orthorhombic tantalum niobium nitride Ta4NbN5 (Amm2, No. 38), biaxially strained by -1% in the (001) plane | PBE | volume per atom: 11 Å3/atom
orthorhombic Al7N2P3As2 (Imm2, No. 44), uniaxial [001] strain of +2% | PET-OMat-S (machine-learned potential) | volume per atom: 18 Å3/atom